Calculated properties

Compound & Symmetry & Case & Method & Isotropic aggregate V_S [km/s] & Debye temperature from elastic constants [K] \\
\hline
iridium cobalt lead oxide (IrCoPbO₆) & P3̄1c & - & MACE-MPA-0 (machine-learned potential) & 2.174 & 308.6 \\
AsS₂ & Pa3̄ & - & r2SCAN+D3(BJ) & 2.127 & 269.1 \\
CaKClBr₂ & Cmcm & - & r2SCAN & 2.015 & 213.4 \\
intermetallic CaLaInSn & Amm2 & - & HSE06 & 2.276 & 237.6 \\
HgZn2Cd2STe4 & P1 & P1 order with 56% unlike pairs & PET-OMat-S (machine-learned potential) & 1.724 & 182.2 \\
calcium lanthanum gallium silicide (CaLaGaSi) & Amm2 & - & PBEsol & 2.787 & 314.5 \\
Al₃PAsSb & P3m1 & - & PBEsol & 3.201 & 367.5 \\
intermetallic Ti₂FePd₉ & P4/mmm & - & PBEsol & 2.921 & 400.1 \\